{"compound": "Mn2Si3Ge", "space_group": "Amm2", "method": "HSE12s", "remark": "doubtful: it includes the strain energy of another functional's geometry", "energy of mixing from MnSi2 and MnGe2 in the I4/mmm structure [meV/atom]": 62.97}
{"compound": "ordered MnSi0.5Ge1.5", "space_group": "Amm2, orthorhombic", "method": "HSE12s", "remark": "not the ground state; doubtful: it includes the strain energy of another functional's geometry", "energy of mixing from MnSi2 and MnGe2 in the I4/mmm structure [meV/atom]": 53.99}